According to r2SCAN+rVV10, a surface O atom (bonded to Ga, In and Zn; 2.5 Å below the adsorbate-free surface's top heavy atom) beside reacted ZnMe2 (split into CH3Zn (on O) and CH3 (on In)) on bare amorphous InGaZnO4 (coverage 0.86 per nm²) (remark: one small patch, and a learned potential made the glass; other products may be lower) has an internuclear distance of the oxygen-gallium bond of 1.89 angstrom, an internuclear distance of the oxygen-indium bond of 2.04 angstrom and an internuclear distance of the oxygen-zinc bond of 2.09 angstrom.
According to r2SCAN+rVV10, a surface O atom (bonded to Ga, and to Mo of the adsorbate; 0.4 Å above the adsorbate-free surface's top heavy atom) beside the adsorbed product of the step MoO2Cl2 → MoO2Cl* + Cl* on pristine β-Ga<sub>2</sub>O<sub>3</sub>(010) (adsorbate coverage of 0.73 per nm²) (remark: the surface is metastable, as it has a lower form; the product may have lower forms) has an internuclear distance of the oxygen-gallium bond of 1.85 angstrom and an O–Mo bond length to the adsorbate of 1.84 angstrom.
At the RPBE at r2SCAN's lattice level, O<sub>As</sub> in CuAu-type In<sub>0.5</sub>Ga<sub>0.5</sub>As (alternating In and Ga (001) layers (actual alloy largely disordered), q = +1, point group Cs) shows a length of the O–Ga bond at the defect center in a supercell of 64 lattice sites with single-k-point sampling of 1.965 angstrom.
At the r2SCAN+rVV10 level, a surface O atom (bonded to Ga, and to Mo of the adsorbate; 0.1 Å below the adsorbate-free surface's top heavy atom) beside the adsorbed product of the step O-H* + MoO2Cl2 → O-MoO2Cl* + HCl on GaN(0001), with OH on three in four of the top Ga atoms and H2O on the rest (coverage 0.95 per nm²) (remark: the slab has an unscreened polarization field; the surface is metastable, as it has a lower form; the product may have lower forms) shows an internuclear distance of the oxygen-gallium bond of 1.81 angstrom and an O–Mo bond length to the adsorbate of 1.84 angstrom.